At the hybrid DFT (HSE06) level, Sc2LiAgSe4 (Ima2) shows an energy of mixing from ScAgSe2 and ScLiSe2 in the P-421m structure of 0.004 meV/atom.